Simulation summary

* BiSb3Se2Te4 (Cm, #8), 2D slab, 1-layer: PBE+D3(BJ) cleavage energy 0.44 J/m^2
* MnCaO3 (Pnma, #62), (100) surface plane, 7.9 Å thick film: LDA (remark: not the ground state) conduction band minimum below the vacuum level 5.47 eV
* Ta2PdSe5 (Cmcm, #63): PBE+D3(BJ) cell volume per atom 22.1 Å3/atom
* AlIn2ScO6 (R3, #146), neutral V_In center (site 2 of 2), simulation box of 40 atoms: GGA-PBEsol calculated largest gap near EF 2.565 eV, calculated electronic gap between occupied and empty levels 0.000 eV
* NiCoFe2 (Cmcm, #63), (001) surface plane, 6.2 Å thick film: GGA-PBEsol work function 4.86 eV
* NbWSe2Te2 (P3m1), neutral Te vacancy (next to 3 Nb), 24-atom cell: PBE+D3(BJ) average outward displacement of the defect's nearest neighbors 0.163 Å, max. displacement of host atoms 0.353 Å
* GaAlN2 (Cm), (010) surface, 7.9 Å film: MACE-MPA-0+D3(BJ) (machine-learned potential) surface energy 2.26 J/m^2
* Si3GeSn2 (P3m1, #156), neutral Ge_i center, 24 atoms per supercell, pure elements as reference: GGA-PBEsol formation enthalpy 2.19 eV
* ZnMgO2 (Pmc21, #26), (010) surface plane, 17.0 Å thick film: revPBE+D3(BJ) (remark: doubtful: it includes the strain energy of another functional's geometry) surface energy 1.52 J/m^2
* SiC (I-4m2, #119), B_C center, doped at 1 in 27, biaxially strained by +1% in the (001) plane: vdW-DF-cx (remark: doubtful) total spin moment per cell 0.000 μ_B, max. atomic spin moment ms 0.000 μ_B
* sulvanite-type Cu3TaS4 (P-43m): GGA-PBEsol ΔEf -0.63 eV/atom
* Al4CuRu (R-3m, #166), neutral V_Al center (4-fold site), 24 atoms per supercell, pure elements as reference: GGA-PBEsol formation enthalpy 2.61 eV
* Al2Sc3N5 (C2/m, #12): B3LYP calculated energy gap 2.17 eV
* WSSe (P-3m1), sheet, 2 layers: LDA hole effective mass mh* harmonically averaged over directions 0.744 mₑ
* CdZn4Se5 (R3m), (11-20) surface, 4.1 Å film: r²SCAN (remark: doubtful: it includes the strain energy of another functional's geometry) surface energy 0.31 J/m^2
* Al3AsSb2 (P-4m2), neutral H interstitial, 24-atom cell: LAK (remark: doubtful) total spin moment per cell 0.333 μ_B, max. atomic spin moment ms 0.035 μ_B
* PdAg2O2 (Immm, #71), (010) surface plane, 6.8 Å thick film: MACE-MPA-0 (machine-learned potential) surface energy 0.68 J/m^2
* TiHfTe4 (P-3m1, #164), neutral O_i center, 24 atoms per supercell, pure elements as reference: GGA-PBEsol (remark: doubtful: it includes the strain energy of another functional's geometry) formation enthalpy -2.17 eV
* Pb3Se2Te (P21/m), (010) surface, 4.4 Å film: HSE06@PBE conduction band minimum below the vacuum level 3.24 eV
* Cr2Cl3Br3 (R3), sheet, 1 layer: LDA max. atomic spin moment ms 2.996 μ_B
* Y2Sc3N5 (C2/m): r²SCAN hole effective mass mh* harmonically averaged over directions 0.366 mₑ
* ReWS2Te2 (Pm, #6): PBE+D3(BJ) cell volume per atom 20.7 Å3/atom
* CuNiCo (Imm2, #44), (110) surface plane, 10.1 Å thick film: GGA-PBEsol surface energy 2.07 J/m^2
* Pd3P2S8 (P-3m1, #164), 2D slab, 1-layer: PBE+D3(BJ) IP 6.37 eV